r2SCAN run on wurtzite CdTe finished: ΔHf = -0.56 eV/atom [experimental value: CdTe (zincblende, F-43m): formation enthalpy -22.1 kcal/mol, or -0.479 eV/atom]